rock-salt AlN, Mo_Al defect, 1 out of 27
functional: r2SCAN meta-GGA
calculated widest band gap in the vicinity of the Fermi level: 1.725 eV
calculated energy gap between occupied and unoccupied states: 1.725 eV
experiment: undoped AlN (phase not stated): band gap 6.2 eV (298 K, second group's measurement, ±0.1 eV, optical absorption)

trigonal HfVBr6 (#162)
functional: HSE06+D3(BJ)
calculated widest band gap in the vicinity of the Fermi level: 2.276 eV
calculated energy gap between occupied and unoccupied states: 2.276 eV
largest atomic spin magnetic moment: 2.590 Bohr magnetons

orthorhombic ZrPtPd2 (#63)
functional: SOGGA
calculated band gap: 0.00 eV

orthorhombic IrCuZn6 (#25)
functional: BEEF-vdW
average DOS within approximately ±0.4 eV of the Fermi level: 0.295 states/eV per atom

monoclinic In3Al2GaP6 (#8)
functional: DD-r2SCANH
calculated band gap: 2.36 eV

tetragonal Nb2MoRu (#123), Mo_Ru⁰ defect, pure-element reservoirs, 32-atom supercell
functional: r2SCAN+SOC
remark: doubtful: it includes the strain energy of another functional's geometry
ΔEf: 0.34 eV

cubic RhNiGe (#216)
functional: r2SCAN meta-GGA
VRH Poisson's ratio: 0.358
longitudinal sound velocity vl (polycrystalline): 5.373 km s⁻¹
polycrystalline transverse sound velocity: 2.528 km s⁻¹
ΘD (elastic): 348.8 K

Ba3Au (R-3m), (11-20) surface, 11.5 Å film
functional: HSE06 hybrid DFT
remark: doubtful: it includes the strain energy of another functional's geometry
surface energy: 0.37 J/m^2